| compound | symmetry | system | theory | remark | strain normal to the (0001) plane [%] |
|---|---|---|---|---|---|
| rhombohedral PtNi₄ | R3̄m | -2% isotropic strain within the (0001) plane | GGA-PBE | - | 1.412 |
| Ge3Si2 | R3m | -2.4% biaxial strain in the (0001) plane | GGA-PBE | - | 0.891 |
| Ti2Zr2MoC5 | R3m | +1.5% biaxial strain in the (0001) plane | GGA-PBEsol | - | -0.966 |
| Mg3Se2Te | P3m1 | +0.75% biaxial strain in the (0001) plane | GGA-PBEsol | - | -0.778 |
| Mo3ReS8 | P-6m2 | -3% biaxial strain in the (0001) plane | PBE+D3(BJ) | - | 1.843 |
| trigonal Sn₂GeSe₃ | P3̄m1 | -1.5% isotropic strain within the (0001) plane | GGA-PBE | - | 1.392 |
| hexagonal TaMoS₄ | P6̄m2 | -1.2% isotropic strain within the (0001) plane | PBE+D3(BJ) | - | 0.317 |
| IrCo3Si4 | R3 | -1% biaxial strain in the (0001) plane | GGA-PBE | - | 0.820 |
| Al2InGaO6 | P-3m1 | -0.8% biaxial strain in the (0001) plane | GGA-PBE | - | 0.573 |
| rhombohedral Zr₃Si₃N₈ | R3 | +1.2% isotropic strain within the (0001) plane | GGA-PBEsol | - | -0.573 |
| rhombohedral Bi₂RuFeO₆ | R3 | -1.2% isotropic strain within the (0001) plane | GGA-PBE | not the ground state | 1.855 |
| InSbNi2O6 | R3 | -1% biaxial strain in the (0001) plane | GGA-PBEsol | - | 1.156 |